Q: What does r2SCAN give for barium lanthanum gallium oxide (Ba₂LaGaO₅) (space group Ima2) (temperature: 300)?
A: The lattice thermal conductivity in its best direction at 300 K by the Boltzmann equation in r2SCAN is 1.73 W/(m K), the mean lattice thermal conductivity with one isotope of each element at 300 K by the Boltzmann equation in r2SCAN is 1.56 W/(m K), the share of the heat-carrying phonons' scattering that is by four-phonon collisions at 300 K by the Boltzmann equation in r2SCAN is 16 % and the free path beyond which half of the heat is carried at 300 K by the Boltzmann equation in r2SCAN is 17.3 nm.

Q: What does r2SCAN give for lutetium rhodium oxide (LuRh₃O₆) (space group C2/m) (temperature: 300)?
A: The lattice thermal conductivity in its best direction at 300 K by the Boltzmann equation in r2SCAN is 28.64 W/(m K), the mean lattice thermal conductivity with one isotope of each element at 300 K by the Boltzmann equation in r2SCAN is 18.68 W/(m K), the share of the heat-carrying phonons' scattering that is by four-phonon collisions at 300 K by the Boltzmann equation in r2SCAN is 4 % and the free path beyond which half of the heat is carried at 300 K by the Boltzmann equation in r2SCAN is 27.1 nm.